At the r²SCAN+rVV10 level, Mg2P2Se6 (space group C2/m) shows a magnetic moment of 0.00 μ_B/atom.
According to RPBE, the (023) Pd13Ge2 surface (space group P-1) has a surface energy per unit area of 1.00 J m-2.
According to an NMR calculation (GIPAW in r²SCAN-L, calibrated on measured shifts), BaSnF4 (space group P4/nmm) (element: F) has a ⟨δ(¹⁹F)⟩ of -46 ppm.
According to r²SCANh, ordered In1.75Ga0.25Si2O7 (space group C2) has a magnetic moment of 0.00 μ_B/atom.